Calculated properties

With r2SCAN, we obtain for the CuNi₆Zr₂ (1 0 0) surface in C2/m (without spin polarization) a surface energy of 2.30 J/m².
With r2SCAN+rVV10, we obtain for ZnMg₄O₅ in C2/m a theoretical density of 4.33 g/cc, a decomposition energy (negative if stable) of 14 meV atom⁻¹ and a cohesion energy of 5.06 eV per atom.
Calculations on Ho2Pt2O7 in Fd-3m with TASK (remark: 4f levels left out) yield a computed Eg^dir − Eg (TASK) of 0.41 eV.
Calculations on BiSnAl in I4mm with r2SCAN+rVV10 yield a magnetization M of 0.00 μ_B/atom.